Within PET-OMat-S (machine-learned potential), zinc indium selenide (ZnIn₂Se₄) in P4̄2m (+2% biaxial strain in the (001) plane) is found to have a strain energy of 3.075 meV atom⁻¹ and an average in-plane stress (tensile positive) of 0.886 GPa.
Within MACE-MPA-0 (machine-learned potential), the indium gallium aluminum antimonide InGa₂AlSb₄ in Amm2 (-3% biaxial strain in the (100) plane, other dimensions held) is found to have a strain energy of 21.44 meV atom⁻¹ and an average in-plane stress (tensile positive) of -3.891 GPa.
Within PBEsol, SnSi₂Ge₃ in I4̄m2 (-2% uniaxial strain along [001]) is found to have a strain energy of 2.583 meV atom⁻¹ and a uniaxial stress σ (positive in tension) of -1.717 GPa.
the magnesium zinc nitride MgZn₂N₂ in P3̄m1 (-1% biaxial strain in the (0001) plane) was studied in r2SCAN, where its strain energy equals 2.208 meV atom⁻¹ and its average in-plane stress (tensile positive) equals -3.130 GPa.
CdIn₂GeSbAs₃ in Cm (-1.5% uniaxial strain along [010]) was studied in SevenNet-l3i5 (machine-learned potential), where its strain energy equals 1.035 meV atom⁻¹ and its uniaxial stress σ (positive in tension) equals -0.746 GPa.
Within PET-OMat-S (machine-learned potential), Zr₃TaC₂N₂ in R3̄m (+1.5% biaxial strain in the (0001) plane) is found to have a strain energy of 7.491 meV atom⁻¹ and an average in-plane stress (tensile positive) of 6.527 GPa.
Within PBEsol, CdIn₂SiO₆ in R3 (+2.25% biaxial strain in the (0001) plane) is found to have a strain energy of 13.43 meV atom⁻¹ and an average in-plane stress (tensile positive) of 8.198 GPa.
indium(II) sulfide (InS) in Pnnm (-1.5% biaxial strain in the (010) plane) was studied in PBEsol (remark: doubtful: it relaxed to a cell whose proportions differ from the given one's by over 8%), where its strain energy equals 1.993 meV atom⁻¹ and its average in-plane stress (tensile positive) equals -0.933 GPa.
the lanthanum gold selenide LaAuSe₂ in Pnnm (-1.5% biaxial strain in the (010) plane) was studied in optB88-vdW, where its strain energy equals 1.298 meV atom⁻¹ and its average in-plane stress (tensile positive) equals -0.474 GPa.
kesterite-type copper zinc tin sulfide (+1.2% biaxial strain in the (001) plane) was studied in LDA, where its strain energy equals 1.406 meV atom⁻¹ and its average in-plane stress (tensile positive) equals 1.065 GPa.
Within MACE-MPA-0 (machine-learned potential), the magnesium yttrium selenide MgY₄Se₇ in Cm (+2% uniaxial strain along [010]) is found to have a strain energy of 2.977 meV atom⁻¹ and a uniaxial stress σ (positive in tension) of 1.854 GPa.
Within SCAN+rVV10, layered lithium cobaltate (+3.6% uniaxial strain along [1-100]) is found to have a strain energy of 11.41 meV atom⁻¹ and a uniaxial stress σ (positive in tension) of 13.15 GPa.